gaseous Sb(OH) was studied in ωB97M-V//PBE0-D3(BJ), where its ground-state spin multiplicity equals 3.
Within r²SCAN + T-matrix and Boltzmann transport, Al on In's site in zinc-blende InAs (F-43m) (neutral) (remark: this method missed its lab check; the host's gap nearly or wholly closes in this functional) is found to have a lattice thermal conductivity at 300 K (1e17 defects/cm³) of 24.2 W/(m K), a lattice thermal conductivity at 300 K (1e18 defects/cm³) of 24.1 W/(m K), a lattice thermal conductivity at 300 K (1e19 defects/cm³) of 23.2 W/(m K), a lattice thermal conductivity at 300 K (1e20 defects/cm³) of 18.3 W/(m K) and a lattice thermal conductivity at 300 K (1e21 defects/cm³) of 8.93 W/(m K).
Within RPBE-D3//r²SCAN+rVV10, HF adsorbate on non-crystalline HfO₂ with an areal density of 6.7 OH groups per nm² (coverage 0.84 per nm², reacted: split into F (on Hf) and H (on O), 1 F-H bond opened) (remark: not checked against measurements; one small patch, and a learned potential made the glass; other products may be lower) is found to have a reactive adsorption energy from the gas (negative if exothermic) of -1.22 eV.
Rh(Ga) in gallium nitride (M_tot = 0 μ_B at q = +2, M_tot = 1 μ_B at q = +1) was studied in DFT-r2SCAN (remark: such values missed their lab check), where its emission width at 0 K (electron capture at charge +2) equals 0.40 eV.
Within optB88-vdW//rev-vdW-DF2, the dissociation of MoOI₂* into MoI₂* and O* on Si-terminated hexagonal MoSi₂(101̄1) (remark: this method puts whole depositions too far uphill) is found to have a reaction energy (each species adsorbed separately) of 0.39 eV.
Within DFT-r2SCAN, polar orthorhombic HfO₂ (No. 29) with 3.12% of the anions replaced by N and 1.56% of the O sites vacant to balance charge (shift-across path via Pbcm (O crosses the cation planes), homogeneous reversal, Hf₃₂O₆₁N₂ cell, zero stress) (remark: not checked against measurements) is found to have a switching barrier of 191.1 meV per formula unit, an energy of the reversed state relative to the start, with the dopants left in place of 21.5 meV per formula unit and a spontaneous polarization (half the charge switched along c) of 68.6 μC/cm².
The reaction 1/2 Br2(g) → Br(surface) on Br-adsorbed Pt(111) (θ = 11.2 Br/nm², initially adsorbate-free surface) (surface unit cell of 0.80 nm²) was studied in rev-vdW-DF2//r²SCAN+rVV10 (remark: r2SCAN+rVV10 missed its lab check; a rebuilt layer, which a real surface needn't reach; r2SCAN+rVV10's magnetism here may be an artefact), where its mean reaction energy (from zero up to this coverage) equals -1.03 eV and its mean reaction energy (from 7.5 per nm² up to this coverage) equals -0.60 eV.
the reaction 1/2 [IrCl3]2(g) + 1/2 Si2H6(g) → IrSi(s) + 3 HCl(g) was studied in RPBE//rev-vdW-DF2 (remark: this method missed its lab check, putting depositions too far uphill), where its electronic reaction energy equals -3.22 eV, its reaction free energy with each gas at 1 bar (200 °C) equals -4.42 eV, its reaction free energy with each gas at 1 bar (300 °C) equals -4.65 eV and its reaction free energy with each gas at 1 bar (400 °C) equals -4.89 eV.
Within transition-state theory on rev-vdW-DF2//r²SCAN+rVV10, the reaction Ru(tmm)(CO)3 → Ru(tmm)(CO)2* + CO* (Ru(tmm)(CO)3 = tricarbonyl(trimethylenemethane)ruthenium) at a full inhibitor layer of acetic acid (bound by AcOH → C2H3O2* + ½ H2; 6.8 per nm²), less one molecule per cell, on bare Co(0001) slab (1.47 nm² supercell, gas pressure 10 Pa) (remark: not checked against measurements; a spectator ligand has slipped on or left its metal; from a constrained structure, not a true saddle; other bonds change too; the inhibitors move aside, over an unknown barrier; the product can fall back, so it assumes a further step that takes 1 s; the top may be a constrained point on the way into the layer; with estimated vibrations) is found to have a log10 of the net rate per site in s⁻¹, ignoring competing reactions (150 °C) of -24.4, a log10 of the net rate per site in s⁻¹, ignoring competing reactions (250 °C) of -22.7 and a log10 of the net rate per site in s⁻¹, ignoring competing reactions (350 °C) of -21.5.
The Ca(Al)-Hᵢ associate in corundum (alumina) (charge +1, C1 symmetry, local vibrational mode: the highest of 3, mainly a stretch of O-H) was studied in HSE06 at r²SCAN's lattice (remark: rough, as the stretch pulls hard on its neighbours), where its harmonic wavenumber equals 3256 cm-1.
Within DFT-r2SCAN, an adatom of molybdenum on (110)-oriented b.c.c. molybdenum (larger periodic cell containing 126 sites, ideal bulk-truncated surface) (remark: not checked against measurements) is found to have a formation energy (against the bulk) of 1.15 eV.
Within rev-vdW-DF2, CH₃F* → CH₃* + F* on the Al-terminated RuAl(100) surface (remark: not checked against measurements) is found to have a reaction energy (each species adsorbed separately) of -2.74 eV.
Within HSE06 on r²SCAN geometries, an In atom (bonded to 6 O; to 5 O without the defect; 3.08 Å from the defect) at interstitial H (charge +1; as a hydroxyl; nearest metals In at 2.5 Å, In at 2.6 Å, Zn at 2.8 Å, In at 3.1 Å and Ga at 3.3 Å) in a-InGaZnO (In:Ga:Zn = 10:1:1) (remark: such values missed their lab check, which had only other elements; a learned potential made the glass; the sign means little, as η is near 1) is found to have a quadrupole coupling C_Q of ¹¹⁵In of 248 MHz.
Within LAK on r²SCAN geometries, an O atom (bonded to 3 In at 2.06 to 2.25 Å) in a-InGaZnO (In:Ga:Zn = 4:2:3) (pristine, quenched model 6) (remark: such values missed their lab check; a learned potential made the glass) is found to have a quadrupole coupling C_Q of ¹⁷O of -4.11 MHz.
Within r²SCAN with HSE06 band edges, interstitial H in cubic BAs (F-43m) (remark: not checked against measurements) is found to have a zero phonon line (hole capture at charge -1) of 1.06 eV, a relaxation energy (hole capture at charge -1) of 0.54 eV and an emission width at 300 K (hole capture at charge -1) of 0.42 eV.
polar orthorhombic (Pca21) HfO₂ with Nb on 12.5% of the cation sites and N on 6.25% of the anion sites (zero external stress, single Hf₂₈Nb₄O₆₀N₄ SQS cell, concerted ferroelectric switching via tetragonal geometry) was studied in DFT (LDA) (remark: the same calculation in r2SCAN+rVV10 missed its lab check; the tetragonal structure is distorted; real films switch at far lower fields), where its intrinsic coercive field from the path's steepest slope (forward) equals 18.1 MV/cm and its intrinsic coercive field from the path's steepest slope (backward) equals 18.3 MV/cm.